First-principles data

r2SCAN ΔSCF predicts that an O atom (of a hydroxyl; neighbours Ga at 1.93 Å (which has 4 O), Ga at 2.05 Å (5 O), In at 2.57 Å (5 O); H at 0.982 Å; 0.98 Å from the defect) at interstitial H (charge +1; as a hydroxyl; nearest metals Ga at 2.3 Å, Ga at 2.5 Å, In at 3.2 Å, Ga at 3.4 Å and In at 3.5 Å) in amorphous InGaZnO4 (cooled at 270 K/ps) (remark: a learned potential made the glass; includes a lasting rearrangement of the glass; without the cell's charged background, about 0.2 eV higher per unit of positive charge) has an oxygen 1s core-level binding energy minus its mean value in the film without defects of 2.46 eV. r2SCAN ΔSCF predicts that the Al-S pair (Al_Si–S_O) in low quartz (SiO2) (charge +1, atom: O with 1 Si at 1.73 Å, 1 S at 1.79 Å and 1 Al at 1.87 Å, 1.2 Å from the defect) (remark: such values missed their lab check) has an O 1s binding energy shift with respect to the pristine bulk of 2.31 eV, an O 1s BE shift due to initial-state effects, relative to the perfect lattice of 3.23 eV and a core-hole screening component of the oxygen 1s XPS chemical shift vs. the defect-free crystal of -0.92 eV. PBEsol ΔSCF on r2SCAN+rVV10 geometries predicts that an O atom (in CO; bonded to C) of the adsorbed product of the step CoCp(CO)2 → Co(C5H5)(CO)* + CO* on clean (111) surface of iridium (adsorbed at an areal density of 0.98/nm²) (remark: not checked against measurements; the product may have lower forms) has a core-level O 1s binding-energy shift (relative to O bonded to C in gaseous CoCp(CO)2, after adding the adsorbate-free surface's work function) of -3.17 eV. PBEsol ΔSCF on HSE06 geometries predicts that an O atom (bonded to 2 Si at 1.63 to 1.64 Å with an angle of 134°; 2.7 Å into the amorphous SiO2 from the SiO2/HfO2 interface nearest the channel's upper face) in a stack of HfO2/nitrided SiO2 on Si(001) (remark: atoms' shifts narrowly missed their lab check; one small model of the interface) has an O 1s binding energy shift with respect to the average peak position within the amorphous SiO2 on the upper surface of the channel of 0.27 eV, an oxygen 1s chemical shift excluding final-state screening, referred to the average photoemission line inside the amorphous SiO2 on the upper surface of the channel of 0.25 eV and a screening term in ΔE_B(O 1s), with zero at the interior mean of the a-SiO2 film on the top surface of the channel of 0.02 eV. PBEsol ΔSCF on HSE06 geometries gives an O atom (bonded to 1 Al at 1.81 Å and 4 Hf at 2.06 to 2.71 Å; 2.3 Å from the defect's centre; 0.5 Å into the amorphous HfO2 from the interface) at an O vacancy (charge -1; spin moment 1 μB; 1.7 Å into the amorphous HfO2 from the interface) in a stack of a-HfO2/a-Al2O3 stack (remark: atoms' shifts narrowly missed their lab check; one small model of the interface; the mean of any spin-split line; includes a wider rearrangement of the stack) an O 1s XPS peak shift toward higher binding energy from the average position inside the amorphous HfO2 before the defect is introduced of 0.36 eV. PBEsol ΔSCF on r2SCAN+rVV10 geometries gives an O atom (bonded to C, and to Si of the surface; one of 2 alike) of intact adsorbed CO2 on bare CoSi2(111), ending in a Si-Co-Si trilayer (coverage 0.91 per nm²) (remark: not checked against measurements) a ΔBE(O 1s) vs. O bonded to C in CO2(g) (adsorbate-free surface work function Φ added) of -4.48 eV. HSE06 ΔSCF predicts that an O atom (bonded to 3 Hf at 2.10 to 2.14 Å; 5.7 Å into the amorphous HfO2 from the interface) in a stack of a-HfO2/a-InGaZnO4 stack (remark: atoms' shifts narrowly missed their lab check; one small model of the interface; the band offset between the layers probably has the wrong sign) has a ΔBE(O 1s) vs. the amorphous InGaZnO4 interior mean of -0.77 eV. r2SCAN ΔSCF on HSE06 geometries predicts that an O atom (bonded to 2 Si at 1.64 Å with an angle of 122°; 2.6 Å from the defect's centre; 2.6 Å into the amorphous SiO2 from the interface) at an O vacancy (charge 0; 2.2 Å into the amorphous SiO2 from the interface) in a stack of SiO2-covered Si(111) (remark: atoms' shifts narrowly missed their lab check; one small model of the interface) has an O 1s chemical shift relative to the same atom in the absence of the defect of -0.38 eV. r2SCAN ΔSCF gives F on O's site in anatase TiO2 in I41/amd (charge +1, atom: O with 3 Ti at 1.82 to 2.03 Å, 3.8 Å from the defect) (remark: such values missed their lab check) an O 1s binding energy shift with respect to the pristine bulk of 0.39 eV, an O 1s BE shift due to initial-state effects, relative to the perfect lattice of 0.32 eV and a core-hole screening component of the oxygen 1s XPS chemical shift vs. the defect-free crystal of 0.07 eV. PBEsol ΔSCF on r2SCAN geometries predicts that an O atom (bonded to 2 Ti at 1.80 to 2.65 Å and 1 Hf at 1.96 Å; bonded to the added Ti; 1.8 Å into the monoclinic HfO2(010) from the electrode's outer plane) at Ti on Hf's site (3.2 Å into the monoclinic HfO2(010) from the electrode's outer plane) in a stack of MIM structure with a monoclinic HfO2(010) dielectric, TiN(001) electrodes and 3.7 × 10¹⁴ cm⁻² of excess O (remark: atoms' shifts narrowly missed their lab check; one small model of the interface; the shift's zero is unsure by a few tenths of an eV) has an O 1s binding energy minus its mean over atoms 3 to 5.5 Å from the metal in monoclinic HfO2(010) without the defect of -1.02 eV, an initial-state binding-energy shift ΔE_init of O 1s w.r.t. the site average in pristine m-HfO2(010) at a distance of 3 to 5.5 Å from the metal of -0.36 eV and a final-state relaxation contribution to the O 1s binding energy shift relative to the average for atoms 3 to 5.5 Å from the metal in pristine monoclinic HfO2(010) of -0.66 eV. LAK ΔSCF on r2SCAN geometries gives an O atom (neighbours Ga at 1.84 Å (which has 4 O), Zn at 2.19 Å (4 O), In at 2.26 Å (5 O), In at 2.35 Å (5 O); 2.91 Å from the defect) at an O vacancy (charge 0; the missing O was bonded to 2 In, 1 Ga and 1 Zn; nearest metals Ga at 1.7 Å, In at 2.0 Å, In at 2.2 Å, Zn at 2.2 Å and Zn at 3.1 Å) in amorphous oxide with a metal composition of In:Ga:Zn = 2:1:1 (remark: not checked against measurements; a learned potential made the glass; it may ionize in a larger cell) an oxygen 1s core-level binding energy minus its mean value in the film without defects of 0.19 eV. HSE06 ΔSCF on r2SCAN geometries predicts that an O atom (neighbours In at 2.03 Å (which has 5 O), In at 2.19 Å (6 O), In at 2.21 Å (6 O), In at 2.22 Å (5 O); 2.58 Å from the defect) at an O vacancy (charge +2; the missing O was bonded to 4 In; nearest metals In at 1.9 Å, In at 2.3 Å, In at 2.6 Å, In at 2.8 Å and In at 3.0 Å) in amorphous In2O3 (remark: not checked against measurements; a learned potential made the glass; without the cell's charged background, about 0.2 eV higher per unit of positive charge) has an oxygen 1s core-level binding energy minus its mean value in the film without defects of 0.85 eV. HSE06 ΔSCF on r2SCAN geometries predicts that an O atom (neighbours Ga at 1.88 Å (which has 4 O), In at 2.05 Å (5 O), Zn at 2.18 Å (5 O), In at 2.22 Å (6 O)) in amorphous oxide with a metal composition of In:Ga:Zn = 10:1:1 (non-defective cell, melt-quench realization 4) (remark: not checked against measurements; a learned potential made the glass) has an oxygen 1s core-level binding energy minus its mean value in the film without defects of 0.16 eV. PBEsol ΔSCF on r2SCAN geometries gives a La vacancy defect (Vac_La) in rhombohedral perovskite LaAlO3 (charge -3, atom: O with 2 Al at 1.86 to 1.87 Å and 3 La at 2.59 to 2.66 Å, 2.7 Å from the defect) (remark: such values missed their lab check) an O 1s binding energy shift with respect to the pristine bulk of -0.57 eV. RPBE ΔSCF on r2SCAN+rVV10 geometries predicts that an O atom (bonded to 3 W of the surface) of reacted acetic acid (split into C2H4O (on W) and O (on W)) on bare W(110) (coverage 0.88 per nm²) (remark: not checked against measurements; other products may be lower) has a ΔBE(O 1s) vs. O bonded to C in AcOH(g) (adsorbate-free surface work function Φ added) of -2.86 eV. HSE06 ΔSCF on r2SCAN geometries gives an O atom (of a hydroxyl; neighbours Zn at 2.04 Å (which has 4 O), In at 2.19 Å (6 O), In at 2.33 Å (5 O); H at 0.986 Å; 0.99 Å from the defect) at interstitial H (charge -1; as a hydroxyl; nearest metals Zn at 2.5 Å, In at 2.7 Å, Ga at 2.8 Å, In at 2.8 Å and In at 3.0 Å) in amorphous oxide with a metal composition of In:Ga:Zn = 1:3:2 (remark: a learned potential made the glass; metals trap two of the electrons, and in HSE06 such forms are almost never as stable as charge +1; includes a lasting rearrangement of the glass; without the cell's charged background, about 0.2 eV higher per unit of positive charge) an oxygen 1s core-level binding energy minus its mean value in the film without defects of 1.18 eV.